formula & symmetry & system & method & remark & result \\
\hline
Al$_4$Ag$_2$Ti$_3$ & I4/mmm & (001) slab, slab: large & r²SCAN & - & r²SCAN adsorption energy of O 0.95 eV \\
Ni & - & (111) slab & r²SCAN & - & r²SCAN adsorption energy of O 0.04 eV \\
Zr$_{23}$ScN$_{32}$ & Pm & - & r²SCAN & −1.87 eV on another face & r²SCAN adsorption energy of O 1.86 eV \\
Al$_5$Ag$_4$Cu$_4$Ni$_2$ & I4/mmm & (001) slab, slab: large & r²SCAN & - & r²SCAN adsorption energy of O 1.58 eV \\
Zn$_3$Co$_2$ & P4$_1$32 & (111) slab, slab: large & r²SCAN & - & r²SCAN adsorption energy of O -0.61 eV \\
Pt$_2$Ni$_3$Co & P-1 & (001) slab, slab: large & r²SCAN & - & r²SCAN adsorption energy of O 0.86 eV \\
Na4Bi2S & I4/mmm & (101) surface & r²SCAN & - & r²SCAN adsorption energy of O -0.15 eV; DFT-r2SCAN CO adsorption energy -0.26 eV; E$_{ads}$(O) − E$_{ads}$(CO) (r²SCAN) 0.11 eV \\
Au$_2$Pt$_2$Pd & Pmmn & (001) slab, slab: large & r²SCAN & - & r²SCAN adsorption energy of O 2.46 eV; DFT-r2SCAN OOH adsorption energy 4.29 eV; E$_{ads}$(O) − E$_{ads}$(OOH) (r²SCAN) -1.82 eV \\
Mo$_3$Si$_4$ & I4/mmm & - & r²SCAN & −0.46 eV on another face & r²SCAN adsorption energy of O -0.99 eV \\
Pt$_2$Ge & I4/mmm & (001) slab, slab: large & r²SCAN & - & r²SCAN adsorption energy of O 1.66 eV; DFT-r2SCAN OH adsorption energy -0.35 eV; E$_{ads}$(O) − E$_{ads}$(OH) (r²SCAN) 2.02 eV \\
Pd$_4$IrCo$_4$ & Cmcm & (001) slab, slab: large & r²SCAN & - & r²SCAN adsorption energy of O 0.94 eV \\
K2Ag2PdTe3 & P4/nmm & (001) surface & r²SCAN & - & r²SCAN adsorption energy of O 1.66 eV \\